crystal, symmetry, theory, result, experiment
MgLaNi2Bi2, #164, r2SCAN, volumetric mass density 8.962 g cm⁻³; mean nearest-neighbour (NN) spacing 2.784 Å; unit-cell parameter a 4.477 Å; unit-cell parameter c 7.457 Å; average Bi-site bond length (10 nearest neighbors) 2.989 Å, -
InAsO4, I41/a, HSE06, volumetric mass density 6.453 g cm⁻³; mean nearest-neighbour (NN) spacing 1.778 Å; unit-cell parameter a 4.816 Å; unit-cell parameter c 11.26 Å; average In-site bond length (8 nearest neighbors) 2.297 Å, -
Ca3Bi2, #164, PBEsol, volumetric mass density 5.292 g cm⁻³; mean nearest-neighbour (NN) spacing 3.203 Å; unit-cell parameter a 5.309 Å; unit-cell parameter c 6.919 Å; average first-shell bond length around the Ca site 3.595 Å, -
NaLiCu2Br4, #23, HSE06, volumetric mass density 3.465 g cm⁻³; mean nearest-neighbour (NN) spacing 2.390 Å; unit-cell parameter a 6.834 Å; b 7.472 Å; unit-cell parameter c 8.946 Å; average Na-site bond length (8 nearest neighbors) 3.412 Å, -
Na2CaSnSTe3, #8, PBEsol, volumetric mass density 3.554 g cm⁻³; mean nearest-neighbour (NN) spacing 2.651 Å; unit-cell parameter a 9.031 Å; b 9.495 Å; unit-cell parameter c 7.873 Å; lattice parameter β (conventional cell) 120.9 degrees, -
CoSnSi, #216, r2SCAN, volumetric mass density 7.160 g cm⁻³; mean nearest-neighbour (NN) spacing 2.493 Å; average nearest-neighbor distance around Si (CN = 4) 2.493 Å; average nearest-neighbor distance around Sn (CN = 4) 2.493 Å, -
V3Mo2, #139, r2SCAN, volumetric mass density 8.130 g cm⁻³; mean nearest-neighbour (NN) spacing 2.626 Å; unit-cell parameter a 3.049 Å; unit-cell parameter c 15.14 Å; average V-site bond length (14 nearest neighbors) 2.809 Å, -
AsP7S12, P1, r²SCAN+D3(BJ), volumetric mass density 2.475 g cm⁻³; mean nearest-neighbour (NN) spacing 2.132 Å; unit-cell parameter a 4.365 Å; b 9.590 Å; unit-cell parameter c 10.84 Å; average nearest-neighbor distance around As (CN = 3) 2.279 Å, -
NaTlS, #156, r2SCAN, volumetric mass density 5.270 g cm⁻³; mean nearest-neighbour (NN) spacing 2.769 Å; unit-cell parameter a 4.085 Å; unit-cell parameter c 5.656 Å; average Na-site bond length (3 nearest neighbors) 2.731 Å, -
Zn3N2, #167, r2SCAN, volumetric mass density 6.618 g cm⁻³; mean nearest-neighbour (NN) spacing 2.012 Å; unit-cell parameter a 5.268 Å; unit-cell parameter c 14.04 Å; average Zn-site bond length (4 nearest neighbors) 2.110 Å, "Zn3N2 (cubic D5_3 type, Ia-3): density = 6.22 g/cm³"
hcp Cu, -, PBEsol, volumetric mass density 9.317 g cm⁻³; mean nearest-neighbour (NN) spacing 2.521 Å; unit-cell parameter a 2.521 Å; unit-cell parameter c 4.116 Å; average Cu-site bond length (12 nearest neighbors) 2.521 Å, "Cu (fcc, Fm-3m): density = 8.9 g/cm³"
NaIrS2, #160, r2SCAN, volumetric mass density 6.388 g cm⁻³; mean nearest-neighbour (NN) spacing 2.523 Å; unit-cell parameter a 3.634 Å; unit-cell parameter c 19.05 Å; average Na-site bond length (16 nearest neighbors) 3.361 Å, -